| Compound | Space group | Theory | Average volume per atom [A^3/atom] |
|---|---|---|---|
| Mn3Re3Cd2Ge4 | Cmmm, orthorhombic | DFT (r2SCAN) | 17.7 |